DFT results

Calculations on Pd migration by the vacancy mechanism in TiN [Fm-3m] (on N's site, paired with a vacancy of N) with RPBE on r2SCAN geometries (remark: not checked against measurements; activation energies built on it missed their lab check) yield a migration barrier (in all three dimensions) of 3.17 eV and a top of the highest hop in which the guest moves (above the lowest guest-vacancy pair) of 1.53 eV.
Calculations on tetragonal LaGa6 [P4/nbm, no. 125] (r2SCAN lattice parameters and atomic positions) with DFT-PBEsol yield a product ρλ of resistivity and mean free path (constant mean free path, along a) of 22.1 ×10⁻¹⁶ Ω m², a product ρλ of resistivity and mean free path (constant mean free path, along c) of 48.0 ×10⁻¹⁶ Ω m² and a product ρλ of resistivity and mean free path (constant mean free path, from the conductivity's mean over directions) of 27.0 ×10⁻¹⁶ Ω m².